First-principles data

According to r2SCAN+D3(BJ), the point defect N_i (q = 0) in Sb8Te3 in No. 12 (33-atom simulation cell) has a largest shift of a host atom of 0.719 Å. At the PBEsol+DMFT level, SrFe2P4 in I4/mmm shows a largest lasting moment of a d shell in the paramagnet of 0.200 μB and a largest instantaneous moment of a d shell of 1.654 μB. At the MS2 level, Ca2AgGaSe4 in No. 121 shows a mean electron effective mass of 0.22 m_e. According to hybrid DFT (HSE06), a (100) slab of BaBF5 in No. 31 (12.4 Å thick) has a calculated smallest direct gap of 8.616 eV. According to hybrid DFT (HSE06), the point defect Cu_Pt (q = 0) in PtCu5 in No. 8 (36-atom simulation cell) has a density of states within about 0.4 eV of the Fermi level of 0.254 states/eV per atom. At the OFR2 level, a slab cut parallel to the (100) plane of Co2PtSi2 (slab thickness of about 13 Å, indexed in the ordered cell, Co atoms nearest the surface replaced with Ru) shows a density of states within about 0.2 eV of the Fermi level of 0.649 states/eV per atom. At the SevenNet-l3i5 (machine-learned potential) level, the point defect Ag_Pt (next to 12 Pt) in Pt7Pd in No. 225 (sublattice concentration 1/28) shows a substitution energy of 0.2 eV. At the hybrid DFT (HSE06) level, a (100) slab of Ni4Al in No. 74 (7.6 Å thick) (remark: doubtful: it includes the strain energy of another functional's geometry) shows a surface energy of 1.7 J/m2. At the hybrid DFT (HSE06) level, a (010) film of Pt2B (about 8 Å thick) shows a calculated band gap of 0.0 eV. At the MACE-MPA-0 (machine-learned potential) level, Ca3Cu6As3SbP2 in P31m shows a formation energy of -0.4 eV/atom. At the DFT (r2SCAN) level, Rb4KF5 in I4/m shows a mean electron effective mass of 0.49 m_e. According to DFT (PBEsol), the point defect V_Y (q = 0) (site 2 of 3) in Y5S6 in No. 12 (33-atom cell, S-rich growth conditions) has a formation energy of -2.0 eV. According to DFT (r2SCAN), Na5AuBr4 in C2/m has a formation energy of -1.5 eV/atom. According to SevenNet-0 (machine-learned potential), MoSi2-type OsAl2 has a volume of 14 Å³/atom. At the PBEsol+SOC level, Mn3PtNi4 in No. 65 shows a net magnetic moment of 1.6 μB/atom. At the DFT (PBEsol) level, a (110) slab of V8Ru in No. 139 (12.6 Å thick) shows a calculated band gap of 0.0 eV.